Compound, Symmetry, Theory, Mean imaginary dielectric constant ε₂ due to interband transitions at wavelengths of 800 to 2500 nm
tetragonal SnBa5I4, I4/m, r²SCAN+rVV10, 3.6
hexagonal Ru12Sr2P7, P-6, r²SCAN, 38
tetragonal NiLaSb2, I4/mmm, r²SCAN, 29
tetragonal ZnRe2Hf3, P4/mmm, r²SCAN, 22
La2NiPdGe4, Amm2, r²SCAN, 26
orthorhombic AuNb2B2, Cmmm, r²SCAN, 30
tetragonal Pt2Pd4La2P, I4/mmm, r²SCAN, 30
Ho2Au2Sn, P42/mnm, r²SCAN, 42
CaMg4Si2, P42/mnm, r²SCAN, 22
monoclinic SnLa6P2Se3, C2/m, r²SCAN+rVV10, 5.8
TaRh2Ir8, C2/m, r²SCAN, 98
ScGa2, Imma, r²SCAN, 31
orthorhombic AuPt3Ca4, Pmm2, r²SCAN, 12
Pd7ZnAs2, I4/mmm, r²SCAN, 35
tetragonal Ga8RuU2, P4/mmm, r²SCAN, 37
BaPtIn2Ge, I4mm, r²SCAN, 19
triclinic PdCuSe2, P-1, r²SCAN, 17
hexagonal Sn2Cu4Hf3, P-62m, r²SCAN, 27
orthorhombic Al3RhRu2, Cmmm, r²SCAN, 12
orthorhombic IrLa2B10, Pbam, r²SCAN, 9.8
orthorhombic Sn5Rh3Y2, Cmc21, r²SCAN, 26
orthorhombic Rh4La3As4, Immm, r²SCAN, 22
tetragonal PdRhFe, I4mm, r²SCAN, 55
hexagonal SnZnSc, P63/mmc, r²SCAN, 26
trigonal Y3Sb2Se, P-3m1, r²SCAN+rVV10, 4.3
hexagonal Sc10Si3As3, P-62m, r²SCAN, 23
AuAlTe, C2/m, r²SCAN+rVV10, 9.1
tetragonal Au5Cu, P4/mmm, r²SCAN, 3.2
monoclinic Y6Si2SeS3, C2/m, r²SCAN, 7.8
tetragonal Ni9TaTi2, P4/mmm, r²SCAN, 21
tetragonal GaZn2Ni9, P4/mmm, r²SCAN, 53
PdPt4Cu, P4/mmm, r²SCAN, 56